According to DFT (r2SCAN), an O atom (bonded to 1 In and 3 Zn; 3.64 Å from the defect) at an O vacancy (charge +2; the missing O was bonded to 1 Ga and 3 Zn; nearest metals Zn at 2.1 Å, Ga at 2.3 Å, Zn at 2.5 Å, Zn at 2.6 Å and Zn at 3.1 Å) in amorphous In-Ga-Zn oxide (In:Ga:Zn = 1:3:6) (remark: not checked against measurements; a learned potential made the glass; includes a lasting rearrangement of the glass; without the cell's charged background, about 0.2 eV higher per unit of positive charge; with the core hole its sign may differ) has an initial-state chemical shift of the O 1s binding energy from its mean in the defect-free film of -0.22 eV and an O 1s binding energy shift in the initial-state approximation, relative to the same atom without the defect of 0.29 eV.
At the HISS level, oxygen-vacancy–nitrogen complex near the interface of an amorphous SiO2 film on amorphous InGaZnO4 (depth in a-InGaZnO4 = 1.3 Å, relative to interface 1) (remark: one site in one model; a metastable level in HSE06; includes a wider rearrangement of the stack; the same calculation in HSE06 missed its lab check) shows an Et − Ev (+2/+1), a-InGaZnO4 of 2.41 eV.
At the r²SCAN+rVV10 level, an antipolar Pbca ZrO2 (210) slab in vacuum (3 cation layers) (10.1 x 5.3 x 5.1 Å reference cell for hkl, uncovered surfaces) (remark: not checked against measurements; it may have no barrier to the lower form; only metastable) shows a CN_eff (cation layer 1 from the higher-E_vac side) of 4.4, a CN_eff (cation layer 2 from the higher-E_vac side) of 6.2 and a CN_eff (cation layer 3 from the higher-E_vac side) of 5.2.
At the r²SCAN+rVV10 level, polar orthorhombic (Pca21) Hf0.5Zr0.5O2 with Sc on 12.5% of the cation sites and compensating vacancies on 3.12% of the O sites ((001) film at 0% biaxial strain, one quasi-random Hf14Zr14Sc4O62 cell, single domain, axis 1 the long one and 3 along the polarization as counted from fluorite) (remark: not checked against measurements; functionals disagree widely) shows a piezoelectric constant e33 of -0.46 C m⁻².
At the hybrid DFT (HSE06) level, interstitial H atom in the vicinity of the a-HfO2/a-InGa3Zn2O8 interface (host a-InGa3Zn2O8, depth from interface 1: 6.3 Å, bonded neighbors: 1 O at q = +1, 1 Ga and 1 Zn at q = -1) (remark: one site in one model) shows a total spin magnetisation in charge state -1 of 0.00 μB, a shortest interatomic distance from the H atom to a bonded neighbour, Ga, charge state -1 of 1.594 Å and an atomic charge of H in the intrinsic atomic orbital basis, charge state -1 of -0.32 e.
According to DFT-PBEsol, O at the asymmetric 52.2° grain boundary (3 -4 0)/(2 -11 10) (Σ75) in fcc Ir (lowest arrangement found, 1.8 solute atoms per nm²) (remark: not checked against measurements; the solute changed the boundary's structure) has a mean E_seg per solute from the lowest-energy site in bulk Ir, negative if bound of -2.23 eV.
At the r²SCAN+rVV10 level, SiH3(NMe2) adsorbed on amorphous HfO2 with 6.7 OH per nm² (coverage 0.84 per nm², intact) (remark: not checked against measurements; one small patch, and a learned potential made the glass) shows a binding energy to the surface (negative if bound) of -1.05 eV.
At the B3LYP-D4/C-PCM level, the aqueous cleavage of the Si-N bond of Si(NH2)2(OH)-NHSiH3 (a cluster model of silicon nitride) by water (helped by H2SO4) (3 further explicit waters, etchant at 1 mol/L, its parts already together, associative path) (remark: this method missed its lab check; probably overstates the barrier, as another protonated group would leave first; ωB97M-V's Si-N barriers are far below those from measured etch rates) shows an increase in Gibbs energy at 25 °C across the pair of points setting the barrier in ωB97M-V of 31.7 kJ mol⁻¹.
According to HSE06 on r²SCAN geometries, an O atom (bonded to 2 In, 1 Ga and 1 Zn; 3.21 Å from the defect) at an O vacancy (charge +2; the missing O was bonded to 2 In, 1 Ga and 1 Zn; nearest metals In at 2.0 Å, Zn at 2.3 Å, Ga at 2.3 Å, In at 2.7 Å and In at 3.4 Å) in amorphous 4:2:3 indium-gallium-zinc oxide (remark: such values missed their lab check; a learned potential made the glass; the structure isn't a minimum in HSE06) has a ¹⁷O QCC (C_Q) of 3.40 MHz.
At the PBE0-D3(BJ) on r²SCAN+rVV10 geometries level, the reaction Ti-O + H2O → Ti-OH + H-O of one molecule with one Ti-O bond in amorphous TiO2 (mean over 3 typical bonds) (remark: barely checked against measurements; a learned potential made the glass; probably about 0.2 eV too low, to judge by coupled cluster on molecules; the search is unsure in glasses with a metal; at some sites the attacked bond doesn't fully break; at some sites a higher saddle may lie on the way) shows an E(TS) − E(free molecule) − E(empty glass) of 1.21 eV.
According to ωB97M-V//ωB97X-D3(BJ), gaseous IrF(CO) (name: carbonylfluoroiridium) has a cation energy change on optimisation from the neutral molecule's geometry of -0.68 eV and an energy change on structural relaxation of the anion after vertical electron attachment of -0.14 eV.
According to ωB97M-V/SMD//B3LYP-D4 with 12 explicit outer waters, the aqueous half-reaction [MoOCl(OH)3(H2O)]⁻ + e⁻ ⇌ [MoCl(OH)5]²⁻ (remark: the method's mean absolute error on like measurements is 0.19 V) has a standard electrode potential vs SHE of -0.61 V.